Simulation summary

With r2SCAN, we obtain for La2PtAu3Zn4 [P-4m2] a reflectance at 450 nm of 59 %, a reflectance at 550 nm of 58 %, a reflectance at 633 nm of 62 % and a reflectance at 650 nm of 63 %.

With r2SCAN, we obtain for ScPdPt [Cmcm] a reflectance at 450 nm of 52 %, a reflectance at 550 nm of 52 %, a reflectance at 633 nm of 49 % and a reflectance at 650 nm of 50 %.

With r2SCAN, we obtain for Pt2SnGe2 [C2/m] a reflectance at 450 nm of 50 %, a reflectance at 550 nm of 52 %, a reflectance at 633 nm of 53 % and a reflectance at 650 nm of 54 %.

With r2SCAN, we obtain for ordered ZrSb0.5As0.5 [P6_3/mmc] a reflectance at 450 nm of 47 %, a reflectance at 550 nm of 47 %, a reflectance at 633 nm of 47 % and a reflectance at 650 nm of 47 %.

Calculations on WNiPt6 [I4/mmm] with r2SCAN yield a reflectance at 450 nm of 66 %, a reflectance at 550 nm of 66 %, a reflectance at 633 nm of 68 % and a reflectance at 650 nm of 68 %.

Calculations on SrNiGa [P4/nmm] with r2SCAN yield a reflectance at 450 nm of 47 %, a reflectance at 550 nm of 49 %, a reflectance at 633 nm of 50 % and a reflectance at 650 nm of 50 %.

Calculations on W4Mo5 [I4/mmm] with r2SCAN yield a reflectance at 450 nm of 57 %, a reflectance at 550 nm of 58 %, a reflectance at 633 nm of 58 % and a reflectance at 650 nm of 58 %.

With r2SCAN, we obtain for α-uranium sesquinitride a reflectance at 450 nm of 33 %, a reflectance at 550 nm of 28 %, a reflectance at 633 nm of 25 % and a reflectance at 650 nm of 23 %.

Calculations on CaNi2As2 [I4/mmm] with r2SCAN yield a reflectance at 450 nm of 36 %, a reflectance at 550 nm of 52 %, a reflectance at 633 nm of 50 % and a reflectance at 650 nm of 49 %.

Calculations on Ba2ZnIn4Al3 [P-4m2] with r2SCAN yield a reflectance at 450 nm of 63 %, a reflectance at 550 nm of 60 %, a reflectance at 633 nm of 58 % and a reflectance at 650 nm of 58 %.

Calculations on La5Ru3Al2 [I2_13] with r2SCAN yield a reflectance at 450 nm of 56 %, a reflectance at 550 nm of 58 %, a reflectance at 633 nm of 55 % and a reflectance at 650 nm of 55 %.

With r2SCAN, we obtain for SrMg5In2 [Immm] a reflectance at 450 nm of 70 %, a reflectance at 550 nm of 68 %, a reflectance at 633 nm of 67 % and a reflectance at 650 nm of 67 %.

Calculations on TiNbTe4 [P2/m] with r2SCAN+rVV10 yield a reflectance at 450 nm of 35 %, a reflectance at 550 nm of 35 %, a reflectance at 633 nm of 35 % and a reflectance at 650 nm of 37 %.

With r2SCAN, we obtain for TaMoPt6 [Pmm2] a reflectance at 450 nm of 60 %, a reflectance at 550 nm of 56 %, a reflectance at 633 nm of 58 % and a reflectance at 650 nm of 58 %.

With r2SCAN, we obtain for NiPdZnGa [P4mm] a reflectance at 450 nm of 39 %, a reflectance at 550 nm of 47 %, a reflectance at 633 nm of 55 % and a reflectance at 650 nm of 56 %.

With r2SCAN, we obtain for W4MoCr [P4/mmm] a reflectance at 450 nm of 58 %, a reflectance at 550 nm of 56 %, a reflectance at 633 nm of 57 % and a reflectance at 650 nm of 57 %.